DFT results

formula	symmetry	functional	result
Zn5In4Ga4S17	I-4	r2SCAN+rVV10	theoretical E_g 2.26 eV
Hf8In4N5	P-6m2	r2SCAN	ΔH_f -1.22 eV per atom